RPBE on r²SCAN geometries gives Zr migration by the vacancy mechanism in NbSi2 (P6222) (on Nb's site, paired with a vacancy of Nb) (remark: the same calculation in r2SCAN missed its lab check; an upper bound) an activation energy of diffusion at a fixed vacancy concentration of 4.53 eV.

optB86b-vdW on r²SCAN geometries predicts that magnesium diffusion via vacancies in hexagonal niobium diboride (P6/mmm) (substituting for Nb, as a complex with a vacant Nb site) (remark: the same calculation in r2SCAN missed its lab check) has an activation energy of diffusion at a fixed vacancy concentration of 6.16 eV.

r²SCAN predicts that Ag migration by the vacancy mechanism in Ni3Si (Pm-3m) (on Ni's site, paired with a vacancy of Ni) (remark: this method missed its lab check; an upper bound) has an activation energy of diffusion at a fixed vacancy concentration of 0.93 eV.

RPBE on r²SCAN geometries predicts that tantalum diffusion via vacancies in hexagonal vanadium(III) nitride (P-6m2) (V-site substitutional–vacancy pair, vacancy also on the V site) (remark: the same calculation in r2SCAN missed its lab check) has an activation energy of diffusion at a fixed vacancy concentration of 2.47 eV.

PBEsol on r²SCAN geometries gives platinum diffusion via vacancies in hexagonal niobium(III) nitride (P-6m2) (substituting for N, as a complex with a vacant N site) (remark: the same calculation in r2SCAN missed its lab check) an activation energy of diffusion at a fixed vacancy concentration of 2.55 eV.

PBEsol on r²SCAN geometries gives bismuth diffusion via vacancies in hexagonal tungsten monocarbide (P-6m2) (substituting for W, as a complex with a vacant W site) (remark: the same calculation in r2SCAN missed its lab check) an activation energy of diffusion at a fixed vacancy concentration of 3.29 eV.

optB86b-vdW on r²SCAN geometries gives Cu migration by the vacancy mechanism in ScAl (Pm-3m) (on Al's site, paired with a vacancy of Al) (remark: the same calculation in r2SCAN missed its lab check; the whole cell distorts, so it may depend on the cell's size) an activation energy of diffusion at a fixed vacancy concentration of 2.56 eV.

r²SCAN gives lanthanum diffusion via vacancies in cubic OsAl (Pm-3m) (from substitutional La on the Os sublattice plus an Os vacancy, the most stable pair having La on an Al site) (remark: this method missed its lab check; an upper bound) an activation energy of diffusion at a fixed vacancy concentration of 2.46 eV.

RPBE on r²SCAN geometries predicts that silver diffusion via vacancies in orthorhombic molybdenum hemicarbide (Pbcn) (Mo-site substitution plus Mo vacancy, a < c < b cell convention) (remark: the same calculation in r2SCAN missed its lab check) has an activation energy of diffusion at a fixed vacancy concentration of 2.50 eV.

r²SCAN gives lanthanum diffusion via vacancies in cubic nickel monoaluminide (Pm-3m) (substituting for Al, as a complex with a vacant Al site) (remark: this method missed its lab check) an activation energy of diffusion at a fixed vacancy concentration of 1.28 eV.

r²SCAN predicts that molybdenum diffusion via vacancies in orthorhombic zirconium disilicide (Cmcm) (on Zr's site, paired with a Zr vacancy, axes c < a < b) (remark: this method missed its lab check; an upper bound) has an activation energy of diffusion at a fixed vacancy concentration of 4.26 eV.

RPBE on r²SCAN geometries gives rhodium diffusion via vacancies in cubic zirconium(IV) carbide (Fm-3m) (substituting for C, as a complex with a vacant C site) (remark: the same calculation in r2SCAN missed its lab check) an activation energy of diffusion at a fixed vacancy concentration of 2.13 eV.